Within r2SCAN+rVV10, Sm2Te5 (space group #63) (remark: 4f levels left out) is found to have an exfoliation energy of 22.9 meV Å⁻², an E_exf per atom of 31 meV per atom, a monolayer density of states at the Fermi level of 0.17 per eV per atom, a single-layer work function Φ of 4.98 eV and a layer thickness between outermost atomic planes of 18.33 Å. Y on Sr's site in SrLaInO4 (space group Pca21) was studied in HSE06, where its transition level ε(+/−) measured from the VBM equals 4.12 eV and its transition level ε(+/−) measured down from the CBM equals 0.19 eV.